[r²SCAN] Fe10AlB3(1 1 1) slab in Fm-3m: surface energy = 2.35 J/m2
[r²SCAN] SrMg4Sn2 in P42/mnm: magnetic moment = 0.00 μB/atom
[r²SCAN] TiTaSi(1 3 1) slab in Fddd: work function = 4.39 eV
[HSE06] SmNbO4 in C2/c: density = 6.60 g/cm³, energy above competing phases = -113 meV/atom